DFT results

Task: estimate the TASK result for Sr4Hf3O10 (space group I4/mmm, tetragonal) (at 5 GPa).
Answer: reciprocal of the direction-averaged inverse hole effective mass 1.402 m₀